First-principles data

According to HSE06 on r²SCAN geometries, an In atom (bonded to 5 O at 2.06 to 2.26 Å) (the lower in coupling of 2 such) in a-InGaZnO₄ cooled at a rate of 3 × 10¹² K/s (non-defective cell, melt-quench realization 1) (remark: such values missed their lab check, which had only other elements; a learned potential made the glass) has a C_Q(¹¹⁵In) of 50 MHz.